DFT results

At the DFT (r2SCAN) level, Ru_Ag at the unstable stacking fault along the 1/6[11-2] slip path on (111) in Ag (space group Fm-3m, No. 225) (remark: not checked against measurements) shows a segregation energy (on the site nearest the fault plane, negative if bound) of 0.075 eV, a segregation energy (on the lowest site near the fault, negative if bound) of 0.000 eV and a change in the fault energy per 1% of sites (estimated for a dilute random solution) of 3.4 mJ/m².